First-principles data

| crystal | system | theory | remark | result |
|---|---|---|---|---|
| amorphous HfF4 | ligand transfer F* + Hhfac → hfac* + HF, which hands hfac to a top Hf atom (originally bonded to 6 F), 1.39 nm² cell | HSE06-D3(BJ)//r2SCAN+rVV10 | not checked against measurements; one site of one small amorphous model; the product has a lower form | overall reaction energy, separated reactants to separated products 0.59 eV; product desorption energy 0.41 eV |
| hydroxylated (0001) surface of α-Al<sub>2</sub>O<sub>3</sub> with a bridging OH density of 15.3 nm⁻² | C atom (in C2H7OSi; bonded to 3 H and Si; one of 2 alike) of the adsorbed product of the step O-SiMe2(NMe2)* + H2O → O-SiMe2(OH)* + HNMe2 (earlier: SiMe2(NMe2)2 binds at O-H and loses NMe2 as HNMe2), surface coverage 0.73 nm⁻² | r2SCAN ΔSCF on r2SCAN+rVV10 geometries | not checked against measurements; the product may have lower forms | C 1s binding energy shift relative to C bonded to 3 H and one Si in gas-phase SiMe2(NMe2)2 -1.14 eV; initial-state contribution to ΔE<sub>B</sub>(C 1s), referenced to the C site with one Si and 3 H neighbors in Si(CH3)2[N(CH3)2]2(g) -0.42 eV; C 1s ΔE<sub>B</sub>, final-state part (ref. C bonded to 3 H and 1 Si in SiMe2(NMe2)2 gas) -0.72 eV |